DFT results

* Ga2AlAsSb2 [P3m1, #156], +0.75% [0001] uniaxial strain: r2SCAN meta-GGA average lateral strain -0.146 %
* stannite Cu2CdGeTe4, +0.8% [001] uniaxial strain: r2SCAN meta-GGA average lateral strain -0.288 %
* Nb2MoCo [P4/mmm, #123], +2.4% [001] uniaxial strain: r2SCAN meta-GGA average lateral strain -0.619 %
* theta-MnN [I4/mmm], +1.5% uniaxial strain along [110]: r2SCAN meta-GGA average lateral strain -0.425 %
* TiMo3S4Te4 [P3m1], +0.5% uniaxial strain along [11-20]: r²SCAN+D3(BJ) average lateral strain -0.135 %
* γ-InSe [R3m, #160], +3% [1-100] uniaxial strain: r²SCAN+D3(BJ) average lateral strain -0.841 %
* SiC [P-6m2, #187], -1% [0001] uniaxial strain: r²SCAN+rVV10 average lateral strain 0.003 %
* ordered In0.5Al0.5N [I-42d, #122], -1.5% [001] uniaxial strain: r2SCAN meta-GGA average lateral strain 0.554 %